First-principles data

crystal & space group & case & method & remark & result \\
\hline
Bi1 Hf2 K1 O6 & P4/mmm & - & PBE & doubtful & hole mass (harmonic mean over directions) 1.744 m_e \\
Al3 Ga5 N8 & Cm & -2% uniaxial strain along [001] & PBEsol & - & calculated smallest direct gap 2.630 eV \\
In2 Mg2 O5 & P6₃/mmc & +2% biaxial strain in the (11-20) plane & PBE & - & energy relative to the unstrained cell 5.261 meV/atom; mean in-plane stress, positive in tension 3.329 GPa \\
Eu5 Ni6 Pb4 Sn14 & F-43m & - & PBE+U & - & lattice constant a 14.22 Å \\